First-principles data

With HSE06, we obtain for NbPd6Cu (No. 65) (Cmmm-ordered) a theoretical bandgap energy of 0.0 eV.

Calculations on FeIn2 (No. 70) (in the unit cell of OsIn2) with HSE06 yield a maximum spin magnetic moment on a single atom of 2.913 μB.

Calculations on IrCuS4 (P2/m) with r2SCAN yield an arithmetic mean of the Voigt and Reuss shear moduli of 46.85 GPa, a modulus of elasticity (Hill average) of 114.0 GPa, a Voigt-Reuss-Hill Poisson ratio ν_VRH of 0.216, a polycrystalline longitudinal sound velocity of 4.654 km s⁻¹, a speed of sound (shear waves, polycrystal) of 2.800 km s⁻¹ and a Debye temperature derived from elastic moduli of 353.2 K.

Calculations on InSCl (R3m) with HSE06+D3 yield a theoretical bandgap energy of 3.2 eV.